First-principles data

| compound | symmetry | system | method | remark | result |
|---|---|---|---|---|---|
| InGaZnO4 | P2/m | Ga on Zn's site next to N on O's site, Ga and Zn ordered in rows, charge +1, spin 1/2, on the O site with 2 Ga and 2 Zn at a mean 2.03 Å, about Cs symmetry, nucleus: O with 1 Ga at 1.91 Å and 3 In at 2.20 to 2.21 Å, 2.8 Å from the atom with the most spin | DFT-HSE06 | - | net p spin on the atom (in its PAW sphere) 0.024 electrons |
| SiO₂ on polar 4H-SiC surfaces | - | Si atom (bonded to 1 O at 1.66 Å and 4 C at 1.87 to 2.01 Å; bonded to the added C; 0.3 Å into the 4H-SiC from the interface at the C face (000-1) of 4H-SiC) at interstitial C (charge -1; spin moment 1 μB; 2.2 Å into the 4H-SiC from the interface at the C face (000-1) of 4H-SiC) in a stack | r²SCAN ΔSCF on HSE06 geometries | atoms' shifts narrowly missed their lab check; one small model of the interface; the mean of any spin-split line; the frozen core made Si's shifts 12% too large in test molecules | core-level Si 2p binding-energy shift (relative to the mean line inside the 4H-SiC without the defect) -0.24 eV |
| monoclinic Ga₂O₃ | - | N_O, Wyckoff position 4i, 3-fold coordinated by Ga at 1.87 Å on average, Δμi = 0 for all elements (elemental references) | DFT-HSE06 | not checked against measurements | formation energy with Fermi level in mid gap 4.45 eV; most stable charge with Fermi level in mid gap 0.00 e; formation energy with Fermi level at valence band top (charge +1) 2.79 eV; formation energy with Fermi level at valence band top (charge 0) 4.45 eV; formation energy with Fermi level at valence band top (charge -1) 7.43 eV |
| a-InGaZnO (In:Ga:Zn = 1:4:1) | - | Ga atom (bonded to 4 O; to 5 O without the defect; 2.28 Å from the defect) at an O vacancy (charge +2; the missing O was bonded to 3 Ga; nearest metals Ga at 1.8 Å, Ga at 2.1 Å, Ga at 2.3 Å, In at 2.8 Å and Ga at 3.3 Å) | DFT-r2SCAN | such values missed their lab check; a learned potential made the glass; includes a lasting rearrangement of the glass | quadrupole coupling C_Q of ⁷¹Ga 17.7 MHz; field-gradient asymmetry η 0.64 |
| adsorbate-free Ir (111) facet | - | surface Ir atom (bonded to 9 Ir, and to O of the adsorbate; level with the adsorbate-free surface's top heavy atom) beside intact adsorbed H2O2, at a coverage of 0.98/nm² | PBEsol ΔSCF on r²SCAN+rVV10 geometries | at best metastable, as a reacted form is lower | core-level Ir 4f7/2 binding energy (from the Fermi level, calibrated to one measured line) 60.66 eV; core-level Ir 4f7/2 binding-energy shift (relative to the substrate's own line) -0.14 eV |
| SiI₄ adsorption complex on OH-covered amorphous SiO₂, with 4.1 OH groups/nm² | - | associative (non-dissociative) adsorption at 0.69 nm⁻² | RPBE-D3//r²SCAN+rVV10 | the same calculation in r2SCAN+rVV10 missed its lab check; one small patch, and a learned potential made the glass; the surface is metastable, as it has a lower form | adsorption energy (negative if bound) -0.73 eV |
| gas-phase reaction CuEt → Cu + Et | - | - | PBE0-D3(BJ) | - | bond dissociation enthalpy at 298 K 203.9 kJ/mol; reaction entropy at 298 K and 1 bar 134 J/(mol K) |
| amorphous In-Zn mixed oxide with a molar In-to-Zn ratio of 1:3 | - | O atom (bonded to 2 In and 2 Zn; 3.28 Å from the defect) at an O vacancy holding one H (charge +1; as H on metal; the missing O was bonded to 4 Zn; nearest metals Zn at 1.7 Å, Zn at 2.0 Å, Zn at 2.4 Å, Zn at 2.6 Å and Zn at 3.4 Å) | HSE06 on r²SCAN geometries | such values missed their lab check; a learned potential made the glass; includes a lasting rearrangement of the glass | quadrupole coupling C_Q of ¹⁷O 3.32 MHz |
| step in which surface-bound cyclopentadienyl reacts with one O adatom to leave the CCHCHCHCH ring and OH bound to Co(0001) | - | - | r²SCAN+rVV10//rev-vdW-DF2 | the same calculation in rev-vdW-DF2 missed its lab check | activation barrier from the separately adsorbed reactants 1.21 eV |
| BPSG with an atomic ratio B:P:Si = 3:2:14 (modeled as Si₂₈B₆P₄O₇₅) | - | reaction B-O + H2O → B-OH + H-O of one molecule with one B-O bond, at one 1.37 Å bond between the attacked B (bonded to 3 O) and the leaving O (bonded to 1 B and 1 Si, bond angle 123°), selected for its low transition state | r²SCAN+rVV10 | not checked against measurements; the glass is a bond-switching model | energy of the molecule beside the bond before it reacts (relative to the free gas and the empty glass) -0.73 eV |
| Si(111) with one H bonded to every outermost Si atom | - | etch step H2O2(g) → H2O (near the surface, with no covalent bond to it) + O (on its neighbour Si and the site's own Si), with the surface's Si-Si (the named bond) parted (the first reaction of H2O2 near the Si-Si back bond of (*Si)2Si(OH)2; once the site has reacted with 1 H2O), cell area 1.15 nm² | RPBE//r²SCAN+rVV10 | r2SCAN+rVV10 missed its lab check on barriers; another bond may react more easily | activation barrier (from the adsorbed state) 0.90 eV; transition-state energy (relative to the separated reactants) 0.71 eV; reverse barrier 5.27 eV |
| a-InGaZnO (In:Ga:Zn = 3:2:1) | - | O atom (bonded to 1 In, 1 Ga and 1 Zn; 3.28 Å from the defect) at interstitial H (charge -1; as H on metal; nearest metals In at 1.7 Å, In at 2.0 Å, Ga at 2.6 Å, Ga at 2.7 Å and Ga at 3.5 Å) | LAK on r²SCAN geometries | such values missed their lab check; a learned potential made the glass; usually not the lowest form at this charge | quadrupole coupling C_Q of ¹⁷O 3.80 MHz |